Calculated properties

crystal & symmetry & system & lab value & method & remark & result \\
\hline
RhNiCu2 & Pmm2 & - & - & r2SCAN-L & - & near-Fermi-level density of states (DOS, window half-width ≈ 0.4 eV) 0.970 states/eV per atom; DOS spin polarization near E$_F$ -27.69 %; highest spin magnetic moment among all atomic sites 0.610 μ_B \\
HfS & P63/mmc & - & - & SOGGA11 & - & near-Fermi-level density of states (DOS, window half-width ≈ 0.4 eV) 0.342 states/eV per atom; ω$_{max}$(Γ) of the simulation cell 326.8 cm-1 \\
ordered ScIn$_{0.5}$Al$_{1.5}$Sb$_3$ & No. 6 & - & - & DFT-PBEsol & - & near-Fermi-level density of states (DOS, window half-width ≈ 0.4 eV) 0.430 states/eV per atom \\
PbWS$_4$ & No. 1 & - & - & r2SCAN+rVV10 & - & near-Fermi-level density of states (DOS, window half-width ≈ 0.4 eV) 0.445 states/eV per atom; ω$_{max}$(Γ) of the simulation cell 385.3 cm-1 \\
platinum monoboride & No. 12 & - & - & WC & - & near-Fermi-level density of states (DOS, window half-width ≈ 0.4 eV) 0.279 states/eV per atom \\
CaF2-type cobalt disilicide & - & - & - & r2SCAN+rVV10 & - & near-Fermi-level density of states (DOS, window half-width ≈ 0.4 eV) 0.299 states/eV per atom \\
TiAl$_5$ & No. 182 & - & - & DFT-PBEsol & - & near-Fermi-level density of states (DOS, window half-width ≈ 0.4 eV) 0.717 states/eV per atom; DOS spin polarization near E$_F$ -4.47 %; highest spin magnetic moment among all atomic sites 0.399 μ_B \\
SrPd5 & P6/mmm & - & - & DFT-PBEsol & - & near-Fermi-level density of states (DOS, window half-width ≈ 0.4 eV) 0.843 states/eV per atom; ω$_{max}$(Γ) of the simulation cell 255.3 cm-1 \\
NiCoS$_2$ & No. 115 & ε = +1.5% along [100], all other strain components zero & - & optB88-vdW & - & near-Fermi-level density of states (DOS, window half-width ≈ 0.4 eV) 1.041 states/eV per atom; highest spin magnetic moment among all atomic sites 1.251 μ_B \\
Sr$_3$Co$_2$O$_6$ & No. 139 & - & - & DFT-r2SCAN & - & near-Fermi-level density of states (DOS, window half-width ≈ 0.4 eV) 0.522 states/eV per atom; DOS spin polarization near E$_F$ -70.93 %; highest spin magnetic moment among all atomic sites 2.457 μ_B \\
CsCl-type ruthenium monosilicide & No. 221 & - & - & DFT-PBEsol & - & near-Fermi-level density of states (DOS, window half-width ≈ 0.4 eV) 0.151 states/eV per atom; shear modulus (VRH average) 118.1 GPa; Young's modulus E in the Hill approximation 310.1 GPa; single-crystal elastic constant C11 535.7 GPa; single-crystal elastic constant C12 146.4 GPa; single-crystal elastic constant C44 83.52 GPa \\
Au$_6$Sb$_3$Te$_2$Se & No. 8 & - & - & DFT-PBEsol & - & near-Fermi-level density of states (DOS, window half-width ≈ 0.4 eV) 0.412 states/eV per atom \\
TaV3Pd4 & I4mm & - & - & DFT (LDA) & - & near-Fermi-level density of states (DOS, window half-width ≈ 0.4 eV) 0.970 states/eV per atom \\
W$_3$Pt$_6$Co$_2$Cu & No. 65 & - & - & DFT-PBEsol & - & near-Fermi-level density of states (DOS, window half-width ≈ 0.4 eV) 0.872 states/eV per atom; DOS spin polarization near E$_F$ -44.26 %; shear modulus (VRH average) 130.8 GPa; Young's modulus E in the Hill approximation 336.7 GPa; ω$_{max}$(Γ) of the simulation cell 240.0 cm-1; highest spin magnetic moment among all atomic sites 1.881 μ_B \\
HfZrAu4Cu2Zn4 & C2/m & - & - & HSEsol & - & near-Fermi-level density of states (DOS, window half-width ≈ 0.4 eV) 0.408 states/eV per atom \\
Pt4Pd6LiZn & I4/mmm & - & - & AM05 & - & near-Fermi-level density of states (DOS, window half-width ≈ 0.4 eV) 1.159 states/eV per atom \\
MgYTeSe & No. 8 & - & - & DFT (LDA) & - & near-Fermi-level density of states (DOS, window half-width ≈ 0.4 eV) 0.504 states/eV per atom \\
Ga4AlP2N2Sb & Imm2 & - & - & DFT-r2SCAN & - & near-Fermi-level density of states (DOS, window half-width ≈ 0.4 eV) 0.086 states/eV per atom; ω$_{max}$(Γ) of the simulation cell 648.7 cm-1 \\
L10 MnPd & P4/mmm & -1.5% uniaxial strain along [110] & unstrained MnPd (CuAuI type, P4/mmm): ordered moment = 4.4 μB (for Mn, 298 K, neutron diffraction) & DFT-r2SCAN & - & near-Fermi-level density of states (DOS, window half-width ≈ 0.4 eV) 0.429 states/eV per atom; ω$_{max}$(Γ) of the simulation cell 213.2 cm-1; highest spin magnetic moment among all atomic sites 4.267 μ_B; energy relative to the unstrained structure 1.762 meV per atom; stress along the uniaxial loading direction (positive for tension) -2.516 GPa \\
Sc$_4$TiVPt$_6$ & No. 12 & - & - & r2SCAN+rVV10 & - & near-Fermi-level density of states (DOS, window half-width ≈ 0.4 eV) 0.639 states/eV per atom; DOS spin polarization near E$_F$ 6.74 %; highest spin magnetic moment among all atomic sites 2.585 μ_B \\
fluorite-type PtAl2 & Fm-3m & - & - & r2SCAN-L & doubtful & near-Fermi-level density of states (DOS, window half-width ≈ 0.4 eV) 0.352 states/eV per atom \\
PdPtNi$_8$ & No. 83 & - & - & DFT-r2SCAN & - & near-Fermi-level density of states (DOS, window half-width ≈ 0.4 eV) 1.164 states/eV per atom; DOS spin polarization near E$_F$ -73.29 %; ω$_{max}$(Γ) of the simulation cell 269.8 cm-1; highest spin magnetic moment among all atomic sites 0.829 μ_B; ΔH$_{mix}$ relative to PtNi$_4$ (I4/m) and PdNi$_4$ (I4/m) 0.675 meV per atom \\
Y$_6$P$_3$TeS$_2$ & No. 12 & - & - & DFT-HSE06 & - & near-Fermi-level density of states (DOS, window half-width ≈ 0.4 eV) 0.287 states/eV per atom; ΔH$_{mix}$ relative to Y$_2$PTe (R$\bar{3}$m) and Y$_2$PS (R$\bar{3}$m) 33.34 meV per atom \\
InGa$_2$P$_2$Sb & No. 8 & - & - & AM05 & - & near-Fermi-level density of states (DOS, window half-width ≈ 0.4 eV) 0.069 states/eV per atom \\
CaTi$_2$O$_4$ & No. 63 & - & - & DFT-r2SCAN & - & near-Fermi-level density of states (DOS, window half-width ≈ 0.4 eV) 0.417 states/eV per atom \\
ordered Hf$_{0.5}$Zr$_{0.5}$Pb$_2$ & No. 2 & - & - & DFT-PBEsol & - & near-Fermi-level density of states (DOS, window half-width ≈ 0.4 eV) 0.457 states/eV per atom; ω$_{max}$(Γ) of the simulation cell 157.4 cm-1; ΔH$_{mix}$ relative to ZrPb$_2$ (Cmcm) and HfPb$_2$ (Cmcm) 0.016 meV per atom \\
TiMo$_2$Ni$_9$ & No. 69 & - & - & HSEsol & - & near-Fermi-level density of states (DOS, window half-width ≈ 0.4 eV) 0.403 states/eV per atom \\
SrWO3 & Pm-3m & - & - & LDA+U & - & near-Fermi-level density of states (DOS, window half-width ≈ 0.4 eV) 0.332 states/eV per atom \\
W$_2$ZnS$_4$ & No. 227 & - & - & TPSS & - & near-Fermi-level density of states (DOS, window half-width ≈ 0.4 eV) 0.636 states/eV per atom \\
ZrTi$_2$CuCd$_2$ & No. 139 & - & - & DFT-r2SCAN & - & near-Fermi-level density of states (DOS, window half-width ≈ 0.4 eV) 0.763 states/eV per atom; DOS spin polarization near E$_F$ 13.53 %; highest spin magnetic moment among all atomic sites 1.145 μ_B \\
ordered Ba$_{0.5}$Sr$_{0.5}$NiO$_3$ & No. 225 & - & - & DFT-PBEsol & doubtful & near-Fermi-level density of states (DOS, window half-width ≈ 0.4 eV) 1.038 states/eV per atom; DOS spin polarization near E$_F$ -41.52 %; shear modulus (VRH average) 63.77 GPa; Young's modulus E in the Hill approximation 168.4 GPa; ω$_{max}$(Γ) of the simulation cell 569.4 cm-1; Poisson's ratio from the Hill-averaged bulk and shear moduli 0.320 \\
Ir$_6$Zn$_3$AlGa$_2$ & No. 71 & - & - & optB88-vdW & - & near-Fermi-level density of states (DOS, window half-width ≈ 0.4 eV) 0.291 states/eV per atom \\